DFT results

Compound & Symmetry & Functional & Result \\
\hline
CeWO$_5$ & C2/c & r2SCAN meta-GGA & electron band mass 2.00 m_e \\
C20H13NO2 & P21 & r²SCAN+rVV10 & theoretical band gap E$_g$ 2.17 eV \\
RuNbO4 & I41md & HSE06 hybrid DFT & m$_h$* in the heaviest direction 3.4 m_e; m$_h$* (DOS) 2.7 m_e; effective DOS N$_v$ (T = 300 K) 1.1e+20 per cm³ \\
C$_5$H$_9$Br$_3$O$_2$ & P2$_1$/m & HSE06 hybrid DFT & theoretical band gap E$_g$ 3.99 eV \\
Ca$_2$FeAlPO$_3$ & P4/nmm & r2SCAN meta-GGA & average Ca Bader charge 1.55 e; average Fe Bader charge 0.45 e; average Al Bader charge 2.57 e; average P Bader charge -1.18 e; average O Bader charge -1.64 e \\
TiSbSe$_4$ & C2/m & r²SCAN+rVV10 & Re ε$_r$ at 633 nm wavelength 7.8; imaginary part of the dielectric constant at a wavelength of 633 nm 7.5 \\
MgHPO$_3$·6H$_2$O & R3 & r²SCAN+rVV10 & B$_0$ 40 GPa \\
Hf$_6$CoRu$_5$ & Immm & r2SCAN meta-GGA & Co-site V$_{zz}$ 0.16 ×10²¹ V/m²; EFG asymmetry parameter η at the Co site 0.89; abs(C$_Q$) for Co 1.63 MHz; highest ν$_{NQR}$(Co) 0.320 MHz \\